Calculated properties

[rev-vdW-DF2] SH/H-terminated Ge(100)-(2×1) (one of each per dimer, all SH on the same side of the dimer row), band of the bend of GeH bonded to three Ge (8 modes per cell) at the reacting site before the step S-H* + HfCl4 → S-HfCl3* + HCl, cell area 1.3 nm²: intensity-weighted average harmonic wavenumber = 510 cm⁻¹
[HISS] H interstitial in the interfacial region of Al2O3 on As-terminated (001) GaAs, 3.5 Å into the amorphous Al2O3 from interface 2, the lower As-terminated (001) face of GaAs against Al2O3, bonded to 1 O at charge +1, bonded to 1 Al at charge -1 (remark: one site in one model; its depth differs with its charge; the same calculation in HSE06 missed its lab check): thermodynamic charge transition level ε(+1/-1) referenced to the GaAs valence band maximum = 0.32 eV